{"formula": "ordered Sn₀.₂₅Ge₀.₅Si₀.₂₅Te₀.₅S₁.₅", "sg": "P1, No. 1", "xc": "SCAN+rVV10", "remark": "doubtful: it includes the strain energy of another functional's geometry", "energy of mixing from SnGe2SiTe8 and SnGe2SiS8 in the P-4 structure [meV/atom]": 19.91}